rev-vdW-DF2 predicts that HfPt2S4Se2 (P-3m1) has a ΔH_f of -0.89 eV atom⁻¹. DFT-PBEsol predicts that HfMoS3Te (P3m1) (remark: doubtful: it includes the strain energy of another functional's geometry) has a ΔH_f of -1.02 eV atom⁻¹.